We ran RPBE+D4 on diffusion of the Al self-interstitial along the coincidence interface of NiAl(110) with two sheets of graphene (matched at 9:20 surface cells, rotated by 30°, graphene strained by 0.8% and -1.2%) (remark: the same calculation in r2SCAN missed its lab check; an idealized interface; its dispersion energy is unsure) and found that its diffusion barrier along [001] is 0.71 eV and its diffusion barrier along [1-10] is 0.72 eV.